{"compound": "the reaction cyclo[CH(SiCl2)CHCHCHCH]* → cyclo[CH(SiCl)CHCHCHCH]* + Cl* on Si-terminated C54-TiSi2(111)", "method": "harmonic transition-state theory on rev-vdW-DF2", "remark": "this method missed its lab check on barriers", "log10(kf/s⁻¹) at 200 °C": 11.2, "log10(kf/s⁻¹) at 300 °C": 11.5, "log10(kf/s⁻¹) at 400 °C": 11.7, "log10 kb (s⁻¹ per site, unit coverages) at 300 °C": 11.8}
{"compound": "reaction Ta(N(CH3)2)3(NH2)* → Ta(HN(CH3)2)(N(CH3)2)2(NH)* on N-terminated ε-TaN(10-11)", "method": "harmonic transition-state theory on r2SCAN+rVV10//rev-vdW-DF2", "remark": "the same calculation in rev-vdW-DF2 missed its lab check on barriers", "log10(kf/s⁻¹) at 200 °C": -5.2, "log10(kf/s⁻¹) at 300 °C": -1.8, "log10(kf/s⁻¹) at 400 °C": 0.6, "300 °C reverse rate constant, log10(k/s⁻¹)": -4.5}
{"compound": "surface reaction CH3CH(CH3)OH_ads → CH3CH(CH2)OH_ads + H_ads on single-crystal Ru(0001)", "method": "harmonic transition-state theory on RPBE//rev-vdW-DF2", "log10(kf/s⁻¹) at 200 °C": 4.4, "log10(kf/s⁻¹) at 300 °C": 5.7, "log10(kf/s⁻¹) at 400 °C": 6.7, "log10 kb (s⁻¹ per site, unit coverages) at 300 °C": 6.8, "log10 of the reaction probability per gas-surface collision at 300 °C": -11.0}
{"compound": "hydrogen atom transfer from adsorbed cyclo[CH2CH2CHCHCH] to the Al/Co-terminated CoAl(110) surface to leave adsorbed cyclopentadiene", "method": "harmonic transition-state theory on rev-vdW-DF2", "remark": "this method missed its lab check on barriers", "log10(kf/s⁻¹) at 200 °C": 9.4, "log10(kf/s⁻¹) at 300 °C": 9.9, "log10(kf/s⁻¹) at 400 °C": 10.3, "log10 kb (s⁻¹ per site, unit coverages) at 300 °C": 3.0}